Computed values

PBEsol run on HfAgGe2 (P4/nmm) finished: N(E) within ~0.2 eV of EF = 0.391 states/eV per atom
r²SCAN+SOC run on Au2Ag7(10-10) slab (No. 189), t_film = 6.9 Å (remark: doubtful) finished: N(E) within ~0.2 eV of EF = 0.247 states/eV per atom